{"compound": "orthorhombic LaLu2AlO6", "space_group": "Pmn2_1, No. 31", "system": "(110)-oriented surface, 9.3 Å thick layer", "method": "DFT-HSE06", "ionisation energy [eV]": 5.08}
{"compound": "monoclinic TlTe", "space_group": "C2/c, No. 15", "system": "substitutional Zn impurity at the Tl site (Zn_Tl), 1/16 substitution", "method": "DFT-r2SCAN", "substitution energy E_sub [eV]": 0.05}
{"compound": "cubic TiF3", "space_group": "Pm-3m, No. 221", "system": "substitutional Zr impurity at the Ti site (Zr_Ti), 1/8 substitution", "method": "TM", "D(E) averaged from about 0.4 eV below to about 0.4 eV above EF [states/eV per atom]": 0.511, "near-EF spin polarization [%]": 98.82, "total spin moment ms of the cell [μB]": 8, "largest local spin magnetic moment μ_spin [μB]": 1.064}
{"compound": "hexagonal Nb3Ru3GeSi2", "space_group": "P-62m, No. 189", "method": "AM05", "D(E) averaged from about 0.4 eV below to about 0.4 eV above EF [states/eV per atom]": 0.724}
{"compound": "CsCl-type TiCo", "system": "substitutional Si impurity at the Co site (Si_Co), 1/16 substitution", "method": "DFT-r2SCAN", "D(E) averaged from about 0.4 eV below to about 0.4 eV above EF [states/eV per atom]": 0.677, "near-EF spin polarization [%]": 64.26, "total spin moment ms of the cell [μB]": 15.07, "largest local spin magnetic moment μ_spin [μB]": 1.473}
{"compound": "LiO2", "space_group": "Pa-3", "system": "(001) surface, 12.0 Å film", "method": "rev-vdW-DF2", "D(E) averaged from about 0.2 eV below to about 0.2 eV above EF [states/eV per atom]": 0.349}
{"compound": "triclinic Sr2Ca3Zn2", "space_group": "P-1, No. 2", "system": "neutral Ca vacancy defect (Vac_Ca) (4-fold site), 35-atom simulation cell", "method": "rev-vdW-DF2", "D(E) averaged from about 0.4 eV below to about 0.4 eV above EF [states/eV per atom]": 1.108}
{"compound": "monoclinic Zr2TiGa2", "space_group": "C2/m, No. 12", "system": "substitutional Mo impurity at the Ti site (Mo_Ti), 1/7 substitution", "method": "PET-OMat-S (machine-learned potential)", "substitution energy E_sub [eV]": 0.43}
{"compound": "Sr3NBi", "space_group": "P63/mmc", "system": "(11-20) surface, 7.2 Å film", "method": "HISS+SOC", "remark": "doubtful: it includes the strain energy of another functional's geometry", "γ_surf [J m⁻²]": 0.66}
{"compound": "orthorhombic BaCaSi", "space_group": "Pnma, No. 62", "system": "(010)-oriented surface, 12.5 Å thick layer", "method": "r²SCAN+D3(BJ)-ATM", "γ_surf [J m⁻²]": 0.83}
{"compound": "HfIrSn", "space_group": "F-43m", "method": "DFT-HSE06", "D(E) averaged from about 0.2 eV below to about 0.2 eV above EF [states/eV per atom]": 0.979, "avg. Fermi velocity vF [10⁵ m/s]": 3.438}
{"compound": "orthorhombic SnSi3Ge4C8", "space_group": "Fmm2, No. 42", "method": "DFT-PBEsol", "longitudinal sound speed in the polycrystalline material [km/s]": 8.664, "polycrystalline transverse sound velocity [km/s]": 5.373, "θD from elastic constants [K]": 776.6}